Formula  Space group  Method  RPBE molecular adsorption energy of H2S [eV]
Pd4AuB(2 0 -1) surface  C2/c, no. 15  RPBE  -0.26
Heusler Co2MnGa(1 1 0) surface  -  RPBE  -0.74